Simulation summary

crystal & symmetry & system & theory & remark & result \\
\hline
V$_2$Fe$_7$Al$_3$ & No. 139 & - & PBE & - & net spin moment 0.3 Bohr magnetons per atom \\
CsCoF$_4$ & No. 127 & - & r²SCAN+U & - & mass per unit volume 4.58 g/cm3; formation energy with respect to competing phases 6 meV atom⁻¹ \\
CeCuSbF & No. 129 & - & r2SCAN & - & formation energy per atom -1.9 eV per atom \\
TiWP & No. 62 & - & PBEsol & - & net spin moment 0.0 Bohr magnetons per atom \\
VI2 & Pnma & - & r²SCAN+rVV10 & - & net spin moment 1.0 Bohr magnetons per atom \\
BaHg$_2$P$_2$ & No. 141 & - & r2SCAN & - & atomic volume 31 Å3/atom \\
Cs$_3$CoS$_3$ & No. 15 & - & r2SCAN & - & formation energy per atom -1.1 eV per atom \\
RbTaF$_6$ (rubidium hexafluorotantalate) & No. 194 & - & HSE06 & - & calculated lowest direct bandgap 8.72 eV \\
NaAlH$_4$ (sodium alanate) & No. 141 & - & r2SCAN & - & net spin moment 0.0 Bohr magnetons per atom \\
SrAu & Cmcm & no spin & PBE & - & formation energy per atom -0.8 eV per atom \\
SmOCl (samarium oxychloride) & No. 129 & - & r²SCAN+rVV10 & 4f moments left out & net spin moment 0.0 Bohr magnetons per atom \\
Rb$_2$NaScAs$_2$O$_6$ & No. 164 & - & r2SCAN & - & formation energy per atom -2.1 eV per atom \\
cubic perovskite TlMnCl3 & Pm-3m & - & r²SCAN+U & - & net spin moment 0.0 Bohr magnetons per atom \\
BaSrHg$_2$O$_4$ & No. 10 & - & HSEsol & - & atomic volume 21 Å3/atom \\
Cs$_3$Sb (cesium antimonide) & No. 194 & - & HSE06+D3 & - & net spin moment 0.0 Bohr magnetons per atom \\
LiAlS$_2$ (lithium aluminum disulfide) & No. 33 & - & r2SCAN & - & mass per unit volume 2.05 g/cm3; formation energy with respect to competing phases -93 meV atom⁻¹; energy of cohesion 4.24 eV per atom \\